{"compound": "amorphous SiO2 with 4.1 OH per nm²", "system": "inhibitor layer of 1-hexyne (bound by BuCCH + H* → C6H11*), 1.45 nm² cell", "method": "r2SCAN+rVV10", "remark": "this method missed its lab check on layers' densities and losses; one patch of a glass that a learned potential made; the slab has a lower form; this layer may not form", "saturation uptake per unit area, until sites run out or further molecules gain over 0.7 eV less than the first [molecules per nm²]": 3.4}